We ran r²SCAN on the (010) surface of CaY5Se6 in C2/m (12.1 Å film) and found that its workfunction is 2.8 eV.
We ran r²SCAN on the (11-20) surface of Ti2V2C3N in R-3m (5.9 Å film) and found that its workfunction is 4.0 eV.